Calculated properties

Q: What does HSE06 give for cubic perovskite strontium metasilicate?
A: The theoretical largest energy gap near the Fermi level is 4.732 eV and the theoretical energy gap between occupied and unoccupied states is 4.732 eV.

Q: What does PBEsol give for Ge substituting for Se in zinc-blende MgSe in F-43m (1 in 27)?
A: The theoretical largest energy gap near the Fermi level is 0.863 eV and the theoretical energy gap between occupied and unoccupied states is 0.000 eV.
Experiment gives undoped MgSe (zinc blende, F-43m) a band gap of 4.05 eV (300 K).

Q: What does HSE06 give for Cu substituting for Cd in Mg2Cd2Se3Te in C2 (1 in 8)?
A: The theoretical largest energy gap near the Fermi level is 1.381 eV, the theoretical energy gap between occupied and unoccupied states is 0.780 eV, the total magnetization of the cell is 1 Bohr magnetons and the largest atomic spin magnetic moment is 0.388 Bohr magnetons.

Task: estimate the HISS result for CsHPtF6 in C2.
Answer: theoretical largest energy gap near the Fermi level 5.630 eV and theoretical energy gap between occupied and unoccupied states 5.630 eV